DFT results

compound; symmetry; system; functional; remark; result
Sn3Si5; No. 215; neutral Si vacancy (next to 1 Si and 3 Sn), 32-atom cell; PBE; -; calculated energy gap between occupied and unoccupied states 0.000 eV
Pb3GeSi3C5; No. 156; neutral Ge-on-Pb antisite (site 2 of 3), 36-atom cell; r²SCAN; -; calculated energy gap between occupied and unoccupied states 0.048 eV
Ga3V3N8; No. 6; neutral vanadium vacancy (site 1 of 3), 28-atom cell; PBEsol; -; calculated energy gap between occupied and unoccupied states 0.000 eV
B2SbAs; No. 160; Ge-for-B substitution (next to 3 As and 1 Sb), 1 in 16; PBEsol; -; calculated energy gap between occupied and unoccupied states 0.000 eV
beta-Si3N4; P63/m; neutral N interstitial, 28-atom cell; HSE06@PBE; -; "calculated energy gap between occupied and unoccupied states 2.227 eV; total magnetic moment per cell 1 μB; maximum atom-resolved spin moment 0.162 μB"
Sn2SiGeO8; No. 71; neutral O vacancy (next to 1 Ge and 2 Sn), 24-atom cell; PBEsol0; -; calculated energy gap between occupied and unoccupied states 1.915 eV
CsRbGe2Br6; No. 6; neutral Ge vacancy (site 2 of 2), 30-atom cell; r2SCAN0; -; calculated energy gap between occupied and unoccupied states 2.876 eV
SiGe7; P3m1; -; LDA; -; calculated energy gap between occupied and unoccupied states 0.027 eV
CuCrS2; No. 160; Sn-for-Cr substitution, 1 in 7; LDA; -; calculated energy gap between occupied and unoccupied states 0.061 eV
TaNbO5; No. 8; neutral O vacancy (site 2 of 4), 28-atom cell; HSE06@PBE; doubtful; calculated energy gap between occupied and unoccupied states 1.788 eV
LuScSi2O7; No. 5; Sb-for-Si substitution, 1 in 8; HSEsol; -; "calculated energy gap between occupied and unoccupied states 1.490 eV; total magnetic moment per cell 1 μB; maximum atom-resolved spin moment 0.227 μB"
Sn3Si7; No. 8; neutral Si vacancy (site 1 of 7), 30-atom cell; HSE06; doubtful: the moment doesn't fit the electron count, so bands are partly filled on this k-mesh; "calculated energy gap between occupied and unoccupied states 0.000 eV; total magnetic moment per cell 1 μB; maximum atom-resolved spin moment 0.166 μB"
Mg3ZnO4; No. 221; Cu-for-Mg substitution, 1 in 12; B3LYP; -; "calculated energy gap between occupied and unoccupied states 3.005 eV; total magnetic moment per cell 1 μB; maximum atom-resolved spin moment 0.731 μB"
HfZrS2Se2; No. 156; As-for-S substitution (next to 3 Hf), under +1% of biaxial strain in the (0001) plane, 1 in 8; PBE+D3(BJ); -; calculated energy gap between occupied and unoccupied states 0.000 eV
KAuCl4; No. 14; -; HSE06@PBE; -; calculated energy gap between occupied and unoccupied states 2.820 eV
Cd5HgZn2Se8; No. 156; -; PBE; -; calculated energy gap between occupied and unoccupied states 0.164 eV
InGaSe2; P3m1; P substituting for Se (site 3 of 4), 25% P; LDA; -; calculated energy gap between occupied and unoccupied states 0.000 eV
rock salt YN; No. 225; P-for-N substitution, 1 in 16; PBEsol; -; calculated energy gap between occupied and unoccupied states 0.000 eV
SnGeTe2; No. 123; -; r²SCAN; -; calculated energy gap between occupied and unoccupied states 0.000 eV
Bi2TeI; No. 166; Pb-for-Bi substitution (6-fold site), under -1.6% of biaxial strain in the (0001) plane (on the ordered crystal's own axes), 6.25% Pb; LDA; -; calculated energy gap between occupied and unoccupied states 0.000 eV
In5PAs3Sb; No. 8; neutral In vacancy (site 4 of 5), 30-atom cell; PBEsol; -; calculated energy gap between occupied and unoccupied states 0.000 eV
BaTlSiH; No. 156; neutral Si vacancy, 36-atom cell; PBEsol; -; calculated energy gap between occupied and unoccupied states 0.000 eV
YIn2AlO6; No. 146; Ce-for-Y substitution, 25% Ce; PBE; -; calculated energy gap between occupied and unoccupied states 1.880 eV
InSb; -; Sn-for-In substitution, 1 in 16; LDA; -; calculated energy gap between occupied and unoccupied states 0.000 eV
trigonal Te; No. 152; neutral H interstitial defect, 27-atom cell; PBE; -; calculated energy gap between occupied and unoccupied states 0.000 eV
HfZr4O10; I4/m; V substituting for Hf, 1 in 4; HSE03; -; "calculated energy gap between occupied and unoccupied states 2.088 eV; total magnetic moment per cell 1 μB; maximum atom-resolved spin moment 0.950 μB"
Cu2ZnSnS4; I-4; Sb substituting for Sn, 1 in 4; WC; -; calculated energy gap between occupied and unoccupied states 0.000 eV
In2Ga3As5; No. 8; Cd-for-In substitution (site 1 of 2), 1 in 6; PBEsol; -; calculated energy gap between occupied and unoccupied states 0.000 eV
Ga2AsSb; No. 156; neutral As vacancy, 36-atom cell; WC; -; calculated energy gap between occupied and unoccupied states 0.000 eV
InGaP2; No. 156; neutral P-on-In antisite, 36-atom cell; HSE06; -; calculated energy gap between occupied and unoccupied states 0.719 eV
ε-InSe; P-6m2; neutral Se-on-In antisite (site 2 of 2), under +2% of biaxial strain in the (0001) plane, 32-atom cell; PBE+D3(BJ); doubtful: the moment doesn't fit the electron count, so bands are partly filled on this k-mesh; calculated energy gap between occupied and unoccupied states 0.000 eV
Cu2GaInO4; No. 164; neutral Ga vacancy, 32-atom cell; HSE06; -; "calculated energy gap between occupied and unoccupied states 0.000 eV; total magnetic moment per cell 3 μB; maximum atom-resolved spin moment 0.283 μB"